1. reaction Ir(MeCp)(cod)* → Ir(cyclo[CCH2CH2CHCHCH2CH2CH])(MeCp)* + H* on Ir(111) precovered with 3.7 NH per nm², 1.61 nm² cell, cod: 1,5-cyclooctadiene: harmonic transition-state theory on rev-vdW-DF2 (remark: this method missed its lab check on clean surfaces' barriers; the layer has a lower arrangement that the search missed; the search may have missed a lower arrangement of the layer; may be too fast, as any rise to the separated fragments isn't counted) log10 of the forward rate constant in s⁻¹ (200 °C) 3.3, log10 of the forward rate constant in s⁻¹ (300 °C) 5.0, log10 of the forward rate constant in s⁻¹ (400 °C) 6.2
2. reaction Cu(C2H4)* → Cu* + C2H4* on Al/Cu-terminated θ-CuAl2(101): harmonic transition-state theory on optB88-vdW//rev-vdW-DF2 (remark: the same calculation in rev-vdW-DF2 missed its lab check on barriers) log10 of the forward rate constant in s⁻¹ (200 °C) 7.2, log10 of the forward rate constant in s⁻¹ (300 °C) 8.0, log10 of the forward rate constant in s⁻¹ (400 °C) 8.5, log10 of the backward rate constant in s⁻¹ (300 °C, per site at unit coverages) 8.5